Calculations on interstitial Ru in wurtzite GaN in P63mc (charge 0, atom: Ru with 3 N at 1.82 to 2.25 Å and 6 Ga at 2.25 to 2.73 Å, part of the defect) with HSE06 ΔSCF on r2SCAN geometries (remark: such values missed their lab check, which had only other elements; the ground state's spin is unsure) yield a core-level Ru 3d binding-energy shift (relative to Ru on Ga's site at charge +1) of -3.53 eV.